formula, system, functional, remark, result
gaseous [Mo(OEt)5]2, -, ωB97M-V//PBE0-D3(BJ), a ground state's spin is unsure, spin multiplicity 2S+1 of the electronic ground state 3
gaseous W(NtBu)2(NMe2)⁺, cation of: bis(tert-butylimido)(dimethylamido)tungsten, ωB97M-V//ωB97X-D3(BJ), -, lowest-energy spin multiplicity 1
gaseous WH4⁺, cation of: tungsten tetrahydride, ωB97M-V//ωB97X-D3(BJ), -, lowest-energy spin multiplicity 2
gaseous Te(OH)⁺, cation of: hydroxotellurium, ωB97M-V//ωB97X-D3(BJ), -, lowest-energy spin multiplicity 3
gaseous CaMe⁻, anion of: methylcalcium, ωB97M-V//ωB97X-D3(BJ), -, lowest-energy spin multiplicity 1
gaseous MgCp⁻, anion of: (cyclopentadienyl)magnesium, ωB97M-V//ωB97X-D3(BJ), -, lowest-energy spin multiplicity 1
gaseous CoCp(CO)2, -, ωB97M-V//PBE0-D3(BJ), -, spin multiplicity 2S+1 of the electronic ground state 1
gaseous TeI3⁻, anion of: tellurium triiodide, ωB97M-V//ωB97X-D3(BJ), -, lowest-energy spin multiplicity 1